{"compound": "Fr4FeGa3S8 (francium iron gallium sulfide)", "space_group": "P1, No. 1", "method": "r²SCAN+rVV10", "formation energy [eV per atom]": -1.2}
{"compound": "K6Au2HgO (potassium gold mercury oxide)", "space_group": "C2/m, No. 12", "method": "r2SCAN", "field gradient Vzz (O) [×10²¹ V/m²]": 2.45, "field gradient's asymmetry (O)": 0.59, "quadrupole coupling size (O) [MHz]": 1.52, "highest NQR line (O) [MHz]": 0.429}
{"compound": "NaTlSr2Br6 (sodium thallium strontium bromide)", "space_group": "R3, No. 146", "method": "r²SCAN+rVV10 shifted to the HSE06 gap", "refractive index at 589 nm (across c)": 1.83, "refractive index at 589 nm (along c)": 1.81}
{"compound": "Ca6Zn5In intermetallic", "space_group": "Cmmm, No. 65", "method": "r2SCAN", "wavelength (dip in reflectance) [nm]": 630, "reflectance (dip in reflectance) [%]": 47}
{"compound": "Rb2Cd3Cl8 (rubidium cadmium chloride)", "space_group": "C2/m, No. 12", "method": "r²SCAN+rVV10", "volume [Å³ per atom]": 30}
{"compound": "Ba3Pt2ZrO9 (barium platinum zirconium oxide)", "space_group": "P63/mmc, No. 194", "method": "r2SCAN", "calculated least direct gap slope with log volume [eV]": -1.69, "hydrostatic bulk modulus [GPa]": 138}
{"compound": "VFeB (vanadium iron boride)", "space_group": "Pmma, No. 51", "method": "r2SCAN", "nearest neighbours (B–B) [Å]": 1.81, "nearest neighbours (Fe–B) [Å]": 2.08, "nearest neighbours (V–B) [Å]": 2.23}
{"compound": "Mg4Ag2Zn2Ga intermetallic", "space_group": "P-1, No. 2", "method": "r2SCAN", "electrons per atom (filled shells, Ga 4p)": 3.5, "band centre from the Fermi level (filled shells, Ga 4p) [eV]": -3.07}
{"compound": "Pd2PtCu2Au2 intermetallic", "space_group": "C2/m, No. 12", "method": "r2SCAN", "colour CIELAB (L*)": 83, "colour CIELAB (a*)": 1, "colour CIELAB (b*)": 5, "colour CIELAB (C*)": 5}
{"compound": "strontium zinc niobate (Sr3ZnNb2O9)", "space_group": "P-3m1, No. 164", "method": "r2SCAN", "distance to the next valence band [eV]": 0.00}
{"compound": "Fe5Rh4Pt intermetallic", "space_group": "P4/mmm, No. 123", "method": "r2SCAN", "formation energy [eV per atom]": -0.2}
{"compound": "CdInGaTe2Se2", "space_group": "C2, No. 5", "method": "r²SCAN+rVV10", "energy above hull [meV/atom]": 25, "cohesive energy [eV/atom]": 3.07, "density [g/cm³]": 5.49, "formation energy with spin-orbit coupling [eV/atom]": -0.575}
{"compound": "C14H14N4O4", "space_group": "P-1, No. 2", "method": "r²SCAN+rVV10", "elastic constant (C44) [GPa]": 12.7, "elastic constant (C55) [GPa]": 20.5, "elastic constant (C66) [GPa]": 23.9, "elastic constant (C14) [GPa]": -14.6, "elastic constant (C15) [GPa]": -20.3, "elastic constant (C16) [GPa]": 22.6}
{"compound": "Sc3HfGeSi7", "space_group": "Pmm2, No. 25", "method": "r2SCAN", "nearest neighbours (Si–Si) [Å]": 2.39, "nearest neighbours (Ge–Si) [Å]": 2.42, "nearest neighbours (Sc–Si) [Å]": 2.71, "nearest neighbours (Hf–Si) [Å]": 2.72, "nearest neighbours (Sc–Ge) [Å]": 2.75}
{"compound": "Cs2(C6HO4Cl2)2(C6H2O4Cl2)·6H2O", "space_group": "P-1, No. 2", "method": "r²SCAN+rVV10", "electron density of states mass [m_e]": 13, "effective density of conduction states at 300 K [per cm³]": 1.1e+21, "distance to the next conduction band [eV]": 0.06, "hole mass [m_e]": 4.3, "hole density of states mass [m_e]": 6.0, "effective density of valence states at 300 K [per cm³]": 3.7e+20}
{"compound": "Sc6MnRu5", "space_group": "Immm", "method": "r2SCAN", "electrons per atom (filled shells, Sc 3d)": 1.8, "band centre from the Fermi level (filled shells, Sc 3d) [eV]": -1.85, "electrons per atom (filled shells, Mn 3d)": 5.5, "band centre from the Fermi level (filled shells, Mn 3d) [eV]": -3.26, "electrons per atom (filled shells, Ru 4d)": 7.6, "band centre from the Fermi level (filled shells, Ru 4d) [eV]": -1.78}
{"compound": "Ba2Sr2Fe4O11 (barium strontium iron oxide)", "space_group": "Cmmm, No. 65", "method": "HSE06", "sizes of the largest moments within atomic spheres (Fe) [μB]": 3.78, "sizes of the largest moments within atomic spheres (O) [μB]": 0.15}
{"compound": "LaNi2In2", "space_group": "C2/m", "method": "r2SCAN", "mean Bader charge (La) [e]": 1.41, "mean Bader charge (Ni) [e]": -0.64, "mean Bader charge (In) [e]": -0.07}
{"compound": "Na6Fe2(CO3)4(SO4)", "space_group": "Fddd, No. 70", "method": "r²SCAN+U shifted to the HSE06 gap", "refractive index at long wavelengths": 1.60, "electronic permittivity": 2.56, "refractive index at 589 nm": 1.62, "birefringence at long wavelengths": 0.006, "birefringence at 589 nm": 0.007, "Abbe number": 50, "observed": "Na6Fe2(CO3)4(SO4) (Fd-3): refractive index 1.55 (at 589 nm, only one index listed)"}
{"compound": "ScPdAl2", "space_group": "Cmcm", "method": "r2SCAN", "interband ε2 (0.5 eV)": 39, "interband ε2 (0.75 eV)": 28, "interband ε2 (1 eV)": 30, "interband ε2 (1.25 eV)": 34, "interband ε2 (1.5 eV)": 26, "interband ε2 (2 eV)": 18}
{"compound": "ScGaAl2 intermetallic", "space_group": "P4/mmm, No. 123", "method": "r2SCAN", "electrons per atom (filled shells, Sc 3d)": 2.2, "band centre from the Fermi level (filled shells, Sc 3d) [eV]": -2.24, "electrons per atom (filled shells, Ga 4s)": 1.1, "band centre from the Fermi level (filled shells, Ga 4s) [eV]": -6.92, "electrons per atom (filled shells, Ga 4p)": 2.3, "band centre from the Fermi level (filled shells, Ga 4p) [eV]": -3.68}
{"compound": "Zr6Ga3C2N", "space_group": "C2/m", "method": "r2SCAN", "states at the Fermi level per eV per atom of its element (Zr 4d)": 0.34, "states at the Fermi level per eV per atom of its element (Ga 4s)": 0.013, "states at the Fermi level per eV per atom of its element (Ga 4p)": 0.13, "states at the Fermi level per eV per atom of its element (C 2p)": 0.039, "states at the Fermi level per eV per atom of its element (N 2p)": 0.022}
{"compound": "Ti3MoMn", "space_group": "Cmcm", "method": "r2SCAN", "plasma frequency [eV]": 2.03, "rms Fermi velocity [×10⁵ m/s]": 1.52, "resistivity times mean free path [×10⁻¹⁶ Ω m²]": 20.2, "lowest plasma frequency [eV]": 1.70, "highest plasma frequency [eV]": 2.24, "resistivity times mean free path along best axis [×10⁻¹⁶ Ω m²]": 17.3}
{"compound": "TlErS2 (thallium erbium sulfide)", "space_group": "R-3m, No. 166", "method": "r²SCAN+rVV10", "formation energy [eV per atom]": -1.7}